DFT results

HSE06 run on beta-gallium sesquioxide, Ti(Ga)–Zn(Ga), most favourable atomic arrangement for each defect charge (remark: not checked against measurements) finished: relaxation volume of the defect with charge -1, electron chemical potential at the VBM = 6.4 Å3, relaxation volume in charge state -1 with the Fermi level at the conduction band minimum = -1.0 Å3
HSE06 run on corundum (aluminum(III) oxide), Tc(Al), most favourable atomic arrangement for each defect charge (remark: not checked against measurements) finished: relaxation volume of the defect with charge -1, electron chemical potential at the VBM = 9.4 Å3, relaxation volume in charge state -1 with the Fermi level at the conduction band minimum = 1.2 Å3
r2SCAN run on cubic Sc2O3 [Ia-3], interstitial Cu, in the lowest form on its migration path (remark: a rival form or path lies close; not checked against measurements) finished: relaxation volume of the defect with charge +2, electron chemical potential at the VBM = 8.6 Å3, relaxation volume in charge state +2 with the Fermi level at the conduction band minimum = 11.3 Å3
r2SCAN run on hafnium(IV) silicate (HfSiO4) [I4_1/amd, no. 141], B(Si)–Y(Hf), most favourable atomic arrangement for each defect charge (remark: the pair may not be bound; not checked against measurements) finished: relaxation volume of the defect with charge -2, electron chemical potential at the VBM = 3.4 Å3, relaxation volume in charge state -2 with the Fermi level at the conduction band minimum = -4.5 Å3, gradient of formation energy against tensile biaxial strain, (001) plane, charge -2, p-type limit (EF at VBM) = -101 meV/%, rate of change of the formation energy with uniaxial-stress tensile strain along [100], q = -2, Fermi energy at the valence band edge, lowest value over orientations = -49 meV/%, max. dE_f/dε over orientations (uniaxial stress ∥ [100], tensile ε > 0, q = -2, EF = E_VBM) = -47 meV/%